Computed values

HSE predicts that CuAuIn2 in P4/mmm (at 10 GPa) (remark: without LO-TO splitting) has an ω_max(Γ) of 228 cm^-1.
SevenNet-l3i5 (machine-learned potential) predicts that rhombohedral CuNiSn4 in R-3m (remark: without LO-TO splitting) has an ω_max(Γ) of 116 cm^-1.
HISS gives NaScO2 in R-3m (at 12 GPa) (remark: without LO-TO splitting) an ω_max(Γ) of 833 cm^-1.
SevenNet-0 (machine-learned potential) predicts that WMnFeAl in F-43m (-1% biaxial strain in the (001) plane) (remark: without LO-TO splitting) has an ω_max(Γ) of 341 cm^-1.